Calculated properties

Q: What does TASK give for H_i near the interfaces of HfO₂ with a SiO₂ interlayer on Si(001) (interface 1: SiO₂/top Si(001) face, depth into amorphous SiO₂: 0.2 Å, bonded neighbors: 2 Si (charge +1), 1 Si (charge -1)) (remark: one site in one model; a metastable level in HSE06; its depth differs with its charge; the same calculation in HSE06 missed its lab check)?
A: The +1/0 trap level above the silicon valence band edge is 0.78 eV.

Q: What does HSE06 hybrid DFT give for an O_3≡Si• defect near the SiO₂/Si(111) interface (model 2) (depth in a-SiO₂ = 1.2 Å, relative to interface 1) (remark: one site in one model; one charge is only metastable; a nearby site is lower; a lower state of another sort isn't counted; this method missed its lab check)?
A: The 0/-1 trap level above the silicon valence band edge is 1.57 eV, the Ec − E(0/-1), Si is -0.44 eV, the E(0/-1) − EV, with EV of amorphous SiO₂ is 5.34 eV and the CTL (0/-1) depth below the a-SiO₂ CBM is 2.13 eV.

Q: What does r2SCAN meta-GGA give for an Si2N• center near the Si₂N₂O/Si(001) interface (depth in a-Si₂N₂O = 0.4 Å, relative to interface 1) (remark: one site in one model; the defect moves or rebonds away from this site; the same calculation in HSE06 missed its lab check)?
A: The +1/0 trap level above the silicon valence band edge is 0.27 eV.

Task: estimate the TASK result for a Si vacancy near the interface of Si4O5N2 on Si(001) (8.9 Å into the Si from interface 2, at a site bonded to 4 Si) (remark: one site in one model; a nearby site is lower; a lower state of another sort isn't counted; the defect moves or rebonds away from this site; the same calculation in HSE06 missed its lab check).
Answer: -1/-2 trap level above the silicon valence band edge 0.81 eV

Task: estimate the HISS result for Si dangling bond with two Si and one O back bonds near the interface of Si(001) with a Hf₀.₅Zr₀.₅O₂/SiO₂ stack (bottom interface Si(001)/SiO₂, no. 4, 0.5 Å on the Si side) (remark: one site in one model; one charge is only metastable; the same calculation in HSE06 failed its lab check).
Answer: 0/-1 trap level above the silicon valence band edge 1.45 eV

Task: estimate the r2SCAN meta-GGA result for a Si vacancy near the interface of Si3N4 on Si(001) (3.8 Å into the Si from interface 1) (remark: one site in one model; one charge is only metastable; the defect moves or rebonds away from this site; includes a wider rearrangement of the stack; the same calculation in HSE06 missed its lab check).
Answer: +2/0 trap level above the silicon valence band edge -0.05 eV and +1/0 trap level above the silicon valence band edge -0.07 eV

Q: What does TASK give for H_i near the interfaces of ZrO₂ with a SiO₂ interlayer on Si(001) (depth 6.5 Å in Si at interface 1 (top (001) Si face against SiO₂), bonded to 2 Si in charge state +1 and to 1 Si in charge state -1) (remark: one site in one model; a metastable level in HSE06; the same calculation in HSE06 missed its lab check)?
A: The 0/-1 trap level above the silicon valence band edge is 0.62 eV.

Task: estimate the HSE06 hybrid DFT result for a Ge vacancy close to the interface of a Si₀.₇₅Ge₀.₂₅ epilayer pseudomorphically strained to Si(001) (3.4 Å into Si₀.₇₅Ge₀.₂₅ from interface 1, local environment 2 Ge + 2 Si) (remark: one site in one model; one charge is only metastable; includes a wider rearrangement of the stack; this method missed its lab check).
Answer: +1/0 trap level above the silicon valence band edge -0.03 eV and Ec − E(+1/0), Si 1.16 eV

Task: estimate the HSE06 hybrid DFT result for an O vacancy with added F near the interface of Al2O3 on Si(001) (0.2 Å into the amorphous Al2O3 from interface 1, the upper (001) face of Si against Al2O3) (remark: one site in one model; this method missed its lab check).
Answer: +1/-1 trap level above the silicon valence band edge 0.73 eV

Task: estimate the r2SCAN meta-GGA result for V_O defect in the interface region of HfO₂ on Si(001) (lower Si(001)/a-HfO₂ interface (interface 2), 2.6 Å into the a-HfO₂, site bonded to 3 Hf) (remark: one site in one model; one charge is only metastable; the glass itself may hold the carrier; a lower structure may be missing; the same calculation in HSE06 missed its lab check).
Answer: +2/+1 trap level above the silicon valence band edge 1.04 eV